[HSE06] 2H-aluminium nitride, vacant N site paired with Zn replacing Al, charge +1, spin 1/2, about Cs symmetry, nucleus: Al with 3 N at 1.84 to 1.85 Å, with the most spin, mean of 2 alike (remark: the isotropic part lacks core polarization): isotropic ²⁷Al hyperfine coupling a = 71.3 MHz, axial ²⁷Al hyperfine coupling b (A∥ = a + 2b) = 13.9 MHz